Calculated properties

Compound & Symmetry & Functional & Density of states at the Fermi level [per eV per atom] \\
\hline
Sc-Rh-Cu compound Sc$_5$RhCu$_4$ & P4/mmm & r²SCAN & 0.61 \\
Sc-Mg-Cu-In compound Sc$_5$Mg$_2$Cu$_2$In & P4/mbm & r²SCAN & 0.90 \\